DFT results

Crystal & System & Method & Shortest bond from adsorbate Br to surface Co [Å] \\
\hline
Br₂ on clean Co(0001) & coverage 1.19 per nm², reacted: split into 2 × Br (on Co), 1 Br-Br bond opened & RPBE & 2.51 \\